Calculated properties

orthorhombic Li1 Mn1 Na1 O3 (space group Fdd2) by PBE+U → volume 9.8 Å³ per atom
monoclinic As1 Ga2 In2 Sb3 (space group Pm), (100) plane strained biaxially by -3% by DFT (PBEsol) → volume 28.7 Å³ per atom